First-principles data

formula	case	method	remark	result
clean InAs(001)-β2(2×4)	reaction As2(g) → As2* (adsorption of a growth species), 2.96 nm² cell	RPBE//r2SCAN+rVV10	not checked against measurements	adsorption energy E(surface + adsorbate) − E(surface) − E(free adsorbate) -0.54 eV
S adatom on Mo(111)	S at its most stable site, 1.9 atoms/nm²	RPBE on rescaled rev-vdW-DF2 geometries	the same calculation in rev-vdW-DF2 missed its lab check on pure metals	energy of adsorption per S atom from H2S gas with release of H2 gas (negative for an exothermic process) -2.25 eV